First-principles data

r2SCAN+rVV10 predicts that UEr3Cs3S8 (space group R-3m, no. 166) has an electron density of states mass of 6.4 m_e, an effective density of conduction states at 300 K of 4e+20 per cm³, a distance to the next conduction band of its spin of 0.03 eV, a hole mass of 15 m_e, a hole density of states mass of 7.5 m_e and an effective density of valence states at 300 K of 5.2e+20 per cm³.

r2SCAN gives IrCaP (space group Pmc21, no. 26) an absorption of a small sphere in water (400 to 700 nm) of 15 μm²/μm³ and an absorption of a small sphere in water (700 to 1350 nm) of 5.8 μm²/μm³.

r2SCAN+rVV10 predicts that C14H20AuNS (space group P-1, no. 2) has an energy of formation of -0.1 eV/atom.

r2SCAN+rVV10 gives C4H12BN (space group P-1, no. 2) a hole mass (at 8° from b) of 2.1 m_e, a hole mass (at 9° from [10−1]) of 6.6 m_e and a hole mass (at 27° from the normal to the bc plane) of 31 m_e.

r2SCAN gives Ga3InPt2Sc2 (space group Cm, no. 8) a reflectance (450 nm) of 50 %, a reflectance (550 nm) of 52 %, a reflectance (633 nm) of 54 % and a reflectance (650 nm) of 54 %.

r2SCAN gives IrSrKH6 (space group F-43m, no. 216) an energy above hull of 0.0 meV/atom, a cohesive energy of 3.28 eV/atom, a density of 4.65 g/cm³ and a formation energy with spin-orbit coupling of -0.640 eV/atom.

r2SCAN+U gives FeGdRbO3 (space group P21/m, no. 11) a net moment of 0.0 μB/atom.

r2SCAN+rVV10 predicts that AuLaSe (space group P4/nmm, no. 129) has a plasma frequency of 1.59 eV, a rms Fermi velocity of 3.90 ×10⁵ m/s, a resistivity times mean free path of 84.7 ×10⁻¹⁶ Ω m², a lowest plasma frequency of 0.91 eV, a highest plasma frequency of 1.84 eV and a resistivity times mean free path along best axis of 66.7 ×10⁻¹⁶ Ω m².

r2SCAN gives SrYAl3O7 (space group Cmm2) a volume of 13 Å³/atom.

r2SCAN gives RaSeF6 (space group R-3m) a mean electron mass of 2.10 m_e.

r2SCAN+rVV10 predicts that Cd5TeS4 (space group I-4m2, no. 119) has a gap slope with pressure of 47.5 meV/GPa, a calculated gap slope with log volume of -2.75 eV, a calculated least direct gap slope with log volume of -2.37 eV and a hydrostatic bulk modulus of 57.9 GPa.

r2SCAN + spin-orbit coupling gives orthorhombic Ta2ZnO6 a r2SCAN gap with the coupling of 3.44 eV. As measured, Ta2ZnO6 (Pbcn) has a band gap of 4.36 eV.

r2SCAN+rVV10 predicts that MoY2Te3O12 (space group Pnma, no. 62) has a mean Bader basin volume (Y) of 11.9 Å³, a mean Bader basin volume (Mo) of 10.3 Å³, a mean Bader basin volume (Te) of 16.5 Å³ and a mean Bader basin volume (O) of 13.9 Å³.

r2SCAN predicts that Ra3CdSi2O8 (space group P-3m1) has an electron mass (in the ab plane) of 0.37 m_e and an electron mass (along c) of 0.42 m_e.

r2SCAN gives Ga4InAu3Ca2 (space group P-4m2, no. 115) a states at Fermi level with spin-orbit coupling of 0.38 per eV per atom.

r2SCAN predicts that In4Sr5 (space group C2/m, no. 12) has an energy of formation of -0.5 eV/atom.

r2SCAN gives AlTi2Si3 (space group Amm2, no. 38) (remark: metallic, and in good metals electrons carry most of the heat) an electronic thermal conductivity by Wiedemann Franz at 300 K of 35 W/(m K), a bulk over shear modulus of 1.23, a longitudinal sound speed of 8.39 km/s, a transverse sound speed of 5.24 km/s, a mean sound speed of 5.78 km/s, a Debye temperature of 705 K and a minimum lattice thermal conductivity of 1.8 W/(m K).

r2SCAN predicts that FeVNb (space group Amm2, no. 38) has an elastic constant (C44) of 78.5 GPa, an elastic constant (C55) of 69.2 GPa and an elastic constant (C66) of 80.3 GPa.

r2SCAN predicts that Ag7Cu2 (space group C2/m, no. 12) has a resistivity times mean free path along worst axis of 10.2 ×10⁻¹⁶ Ω m².

r2SCAN shifted to the HSE06 gap gives ScGaB2O6 (space group R-3, no. 148) a refractive index at long wavelengths of 1.81, an electronic permittivity of 3.27, a refractive index at 589 nm of 1.83, a birefringence at long wavelengths of 0.059, a birefringence at 589 nm of 0.061 and a Abbe number of 59.

r2SCAN+rVV10 predicts that AmLiCs2Cl6 (space group Fm-3m, no. 225) has a calculated band gap of 0.6 eV.

r2SCAN+rVV10 predicts that NpInCsSe3 (space group P21/m, no. 11) has a net moment of 0.6 μB/atom.

r2SCAN predicts that TaHfSr2O6 (space group Fm-3m, no. 225) has an elastic constant (C11) of 385 GPa, an elastic constant (C12) of 87.3 GPa and an elastic constant (C44) of 64.3 GPa.

r2SCAN+rVV10 shifted to the HSE06 gap predicts that Ni3K2Te4 (space group Fmmm, no. 69) has a refractive index at long wavelengths of 3.00, an electronic permittivity of 9.01, a refractive index at 589 nm of 3.85, a birefringence at long wavelengths of 0.104, a birefringence at 589 nm of 0.392 and an onset of direct absorption at 1 per μm of 1.58 eV.